Calculated properties

## methylated amorphous SiO2 (a model of SiOCH), with 2.8 Si-CH3 and 1.4 OH per nm², carrying the product of O-H* + Ru(PhEt)(Et-chd) → O-Ru(PhEt)(Et-chd·H)*, reaction Ru(PhEt)(Et-chd·H)* + H2 → Ru(Et-chd·H)(H2)* + PhEt (with further changes of bonds), 1.45 nm² cell, gas at 10 Pa
transition-state theory on ωB97M-V//r2SCAN+rVV10 results
remark: not checked against measurements; a structure isn't fully relaxed; one patch of a glass that a learned potential made; other bonds change too; the slab may have a lower form; with estimated vibrations
Arrhenius activation energy of the gaseous product's desorption step, 250 °C: 0.48 eV
common logarithm of k_des in s⁻¹ for the volatile product at 250 °C: 12.2